At the PET-OMat-S+D3(BJ) (machine-learned potential) level, InGa3N4 in Amm2 (-1.5% biaxial strain in the (010) plane) shows a ΔE vs. the undeformed cell of 5.775 meV per atom and an average in-plane stress (σ_xx + σ_yy)/2 (tensile > 0) of -5.032 GPa.
At the r2SCAN level, Hf3VN4 in Imm2 shows a DOS near E_F (about ±0.2 eV) of 0.422 states/eV per atom.